Simulation summary

Q: What does r2SCAN+rVV10 give for Cs<sub>3</sub>KHgSe<sub>3</sub> in #190?
A: The magnetic moment per atom is 0.00 Bohr magnetons per atom.

Q: What does r2SCAN+rVV10 give for SiH5SBr in Cm?
A: The magnetic moment per atom is 0.00 Bohr magnetons per atom.

Task: estimate the DFT-r2SCAN result for Fe<sub>3</sub>Co<sub>4</sub>As in #229.
Answer: magnetic moment per atom 2.02 Bohr magnetons per atom

Q: What does DFT-r2SCAN give for HfH2 in Pnma?
A: The magnetic moment per atom is 0.00 Bohr magnetons per atom.

Task: estimate the DFT-PBE result for Ti<sub>4</sub>WSi<sub>3</sub> in #140.
Answer: magnetic moment per atom 0.00 Bohr magnetons per atom

Task: estimate the DFT-r2SCAN result for ThNi<sub>2</sub>B<sub>2</sub> in #15.
Answer: magnetic moment per atom 0.00 Bohr magnetons per atom

Q: What does DFT-HSE06 give for KBS<sub>2</sub>O<sub>8</sub> in #1?
A: The magnetic moment per atom is 0.00 Bohr magnetons per atom.

Q: What does DFT-r2SCAN give for CoFeN<sub>2</sub> in #122?
A: The magnetic moment per atom is 0.00 Bohr magnetons per atom.

Task: estimate the r2SCAN+rVV10 result for Pd<sub>2</sub>SBr<sub>2</sub> in #141.
Answer: magnetic moment per atom 0.00 Bohr magnetons per atom

Task: estimate the DFT-r2SCAN result for Rb<sub>2</sub>CdPdF<sub>6</sub> in #225.
Answer: magnetic moment per atom 0.00 Bohr magnetons per atom

Task: estimate the r2SCAN+rVV10 result for TlBS<sub>3</sub> in #14.
Answer: magnetic moment per atom 0.00 Bohr magnetons per atom

Q: What does DFT-r2SCAN give for CaPtSi in #14?
A: The magnetic moment per atom is 0.00 Bohr magnetons per atom.

Q: What does DFT-r2SCAN give for Mn<sub>2</sub>CoNi in #225?
A: The magnetic moment per atom is 2.27 Bohr magnetons per atom.

Q: What does DFT-r2SCAN give for Sr<sub>2</sub>Cu<sub>3</sub> in #166?
A: The magnetic moment per atom is 0.00 Bohr magnetons per atom.

Q: What does DFT-PBE give for Nd2Zn6Ge3 in P-62m (remark: 4f moments left out)?
A: The magnetic moment per atom is 0.00 Bohr magnetons per atom.

Q: What does DFT-r2SCAN give for Li<sub>2</sub>LaAlO<sub>4</sub> in #121?
A: The magnetic moment per atom is 0.00 Bohr magnetons per atom.

Task: estimate the DFT-r2SCAN result for TiFeH3 in P4mm.
Answer: magnetic moment per atom 0.00 Bohr magnetons per atom

Task: estimate the DFT-r2SCAN result for LiInSiTe<sub>4</sub> in #82.
Answer: magnetic moment per atom 0.00 Bohr magnetons per atom

Q: What does r2SCAN+rVV10 give for Sr(H<sub>2</sub>PO<sub>4</sub>)<sub>2</sub>·H<sub>2</sub>O in #2?
A: The magnetic moment per atom is 0.00 Bohr magnetons per atom.

Q: What does DFT-r2SCAN give for CaMgBeN<sub>2</sub> in #14?
A: The magnetic moment per atom is 0.00 Bohr magnetons per atom.

Task: estimate the HSEsol result for Na2ThS3 in C2/c.
Answer: magnetic moment per atom 0.00 Bohr magnetons per atom

Task: estimate the DFT-r2SCAN result for Li<sub>2</sub>CaHfO<sub>4</sub> in #13.
Answer: magnetic moment per atom 0.00 Bohr magnetons per atom

Q: What does r2SCAN+rVV10 give for FeI<sub>3</sub> in #12?
A: The magnetic moment per atom is 0.00 Bohr magnetons per atom.

Task: estimate the r2SCAN+rVV10 result for ordered FeSe<sub>0.5</sub>S<sub>1.5</sub> in #31.
Answer: magnetic moment per atom 0.00 Bohr magnetons per atom